* monoclinic CsAuPSe₂S (#12): r2SCAN+rVV10 Vzz(Au) -49.1 ×10²¹ V/m², ηQ(Au) 0.06
* tetragonal Fr₂RbHg₂F₇ (francium rubidium mercury fluoride) (#139): DFT (r2SCAN) Vzz(Hg) -7.19 ×10²¹ V/m², ηQ(Hg) 0.00, magnitude of e²qQ/h at the Hg site 67.2 MHz, highest nuclear quadrupole resonance frequency of mercury 33.6 MHz
* tetragonal intermetallic BaTiIr (#129): DFT (r2SCAN) Vzz(Ir) 2.09 ×10²¹ V/m², ηQ(Ir) 0.00, magnitude of e²qQ/h at the Ir site 41.3 MHz, highest nuclear quadrupole resonance frequency of iridium 20.6 MHz
* tetragonal intermetallic Ca₂LaAu₂ (#127): DFT (r2SCAN) Vzz(Au) 16.3 ×10²¹ V/m², ηQ(Au) 0.53, magnitude of e²qQ/h at the Au site 215 MHz, highest nuclear quadrupole resonance frequency of gold 112 MHz